Computed values

HSE06-D3(BJ)//r2SCAN+rVV10 gives the etch reaction InF3(s) + 2 H2O(g) → InF(OH)2(g) + 2 HF(g) of bulk solid phase of InF3 (R-3c) (remark: only r2SCAN+rVV10 has a lab check's verdict) an overall reaction energy per atom removed of 3.79 eV.
rev-vdW-DF2 predicts that the surface reaction CHCCHC_ads → CHCCH_ads + C_ads over Rh(100) (remark: this method missed its lab check) has an activation barrier from the adsorbed reactant of 0.83 eV.
r2SCAN + T-matrix predicts that a vanadium substitutional in cubic diamond (C) (q = -1, 2 unpaired spins) (remark: not checked against measurements; leaves out scattering by the defect's spin or reorientation) has a lowest resonant phonon-scattering frequency (sharp or broad, from the scattering phase shifts) of 7.1 THz.
hybrid DFT (HSE06) predicts that B replacing one Si atom near the interface of the SiO2/Si(001) stack after H addition (located in Si, interface 1 at a distance of 7.8 Å) (remark: one site in one model; the passivant doesn't stay bonded at the defect) has a net spin moment (charge state -2) of 0.00 μB.
r2SCAN+rVV10 predicts that a single Co adatom on two layers of pseudomorphic Zn on Cu(111) (remark: not checked against measurements; the added element's arrangement is assumed) has a hopping diffusion barrier in the easiest direction of 0.038 eV.
ωB97M-V//ωB97X-D3(BJ) predicts that the gas-phase dissociation YEt2(NH2)⁺ (rearranged) → YEt(NH2)⁺ (rearranged) + C2H5 (remark: not checked against measurements) has a dissociation energy at 0 K of 0.95 eV.
HSE06 on r2SCAN geometries gives a Ga atom (bonded to 4 O; 3.91 Å from the defect) at an O vacancy (charge 0; the missing O was bonded to 1 In and 2 Ga; nearest metals Ga at 1.4 Å, In at 1.9 Å, Ga at 2.2 Å, In at 3.6 Å and Ga at 3.7 Å) in amorphous In-Ga oxide (In:Ga = 1:1) (remark: such values missed their lab check; a learned potential made the glass) a quadrupole coupling C_Q of ⁷¹Ga of -10.7 MHz.
DFT (r2SCAN) gives the Si_Zr defect in tetragonal ZrO2 (remark: this charge state isn't settled) a Bader charge of the Si atom (defect charge -2) of 3.29 e.
RPBE on r2SCAN geometries gives the Ta_Si defect in nickel silicide Ni3Si (Pm-3m) (rich limits from the elemental reference phases or the onset of spontaneous vacancy formation, neglecting secondary compound phases) (remark: not checked against measurements) a solution energy (Ni-rich, Ta from bulk Ta) of -1.11 eV and a solution energy (Si-rich, Ta from bulk Ta) of 0.60 eV.
rev-vdW-DF2//r2SCAN+rVV10 predicts that the reaction CoI2* → CoI2(g) at the added Co atom (originally bonded to 4 Cl) on CoCl2(10-14) with a single CoCl2 unit added (surface unit cell of 1.49 nm²) (remark: not checked against measurements; its electronic state is in doubt) has a desorption energy of the etch product of 1.58 eV.
r2SCAN on r2SCAN+rVV10 geometries predicts that a C atom (in C11H10Co2O5; bonded to 2 C and 2 Co) of the adsorbed product of the step CCTBA → CO* + C11H10Co2O5* (CCTBA dissociates at its Co-C bond) on pristine TiN (100) facet (at a coverage of 0.86/nm²) (remark: the product may have lower forms) has a Bader charge of C (ground state) of -0.40 e.
DFT (r2SCAN) predicts that ZnTe (F-43m) with Sb on 1.56% of the Te sites (2.8×10²⁰ cm⁻³) (periodic array of neutral dopants, at the undoped r2SCAN+rVV10 lattice, no spin-orbit coupling) (remark: not checked against measurements) has a shift of the valence band edge on doping (aligned at the host's cores) of 0.111 eV, a spectral weight kept by the valence band edge of 80 %, a share of the valence band edge on Sb of 11 %, a shift of the conduction band edge on doping (aligned at the host's cores) of 0.029 eV, a spectral weight kept by the conduction band edge of 99 % and a share of the conduction band edge on Sb of 0.5 %.
DFT (r2SCAN) predicts that an O atom (bonded to 2 Ga and 2 Zn at 1.86 to 2.11 Å) in a-GaZnO (Ga:Zn = 1:1) (pristine, quenched model 3) (remark: such values missed their lab check; a learned potential made the glass) has a quadrupole coupling C_Q of ¹⁷O of 2.93 MHz and a field-gradient asymmetry η of 0.56.
ωB97M-V/SMD//B3LYP-D4 gives Si-Si bond cleavage in SiF3-SiH2SiH3 (a cluster model of silicon) by HF in aqueous solution (1 M etchant, 3 more waters treated explicitly, associative channel) (remark: this method missed its lab check) an electronic energy of the reactant complex relative to the separated reactants of -27.3 kJ/mol, an electronic energy of the first transition state relative to the separated reactants (Si-F forms and 2 H transfers) of -25.3 kJ/mol, an electronic energy of the intermediate relative to the separated reactants (adduct) of -57.2 kJ/mol, an electronic energy of the second transition state relative to the separated reactants (Si-Si breaks and H transfer) of 46.6 kJ/mol and an electronic energy of the product complex relative to the separated reactants of -163.1 kJ/mol.
PBEsol on HSE06 geometries gives the model's 49 O atoms bonded to three Al in the amorphous Al2O3 in a stack of amorphous InGa3Zn2O8 capped with amorphous Al2O3 (remark: atoms' shifts narrowly missed their lab check; one small model of the interface) a mean initial-state O 1s binding-energy shift (relative to the mean line inside the amorphous Al2O3) of 0.06 eV, a lowest initial-state O 1s binding-energy shift (relative to the mean line inside the amorphous Al2O3) of -0.89 eV and a highest initial-state O 1s binding-energy shift (relative to the mean line inside the amorphous Al2O3) of 0.69 eV.
DFT (r2SCAN) gives w-Zn0.67Mg0.33O with 4.17% Al and 2.08% compensating vacancies on the cation sublattice (zero external stress, single Zn29Mg16Al2O48 SQS cell, concerted ferroelectric switching via layered hexagonal geometry) (remark: not checked against measurements) a switching barrier of 48.0 meV per formula unit and an energy of the reversed state relative to the start, with the dopants left in place of -1.9 meV per formula unit.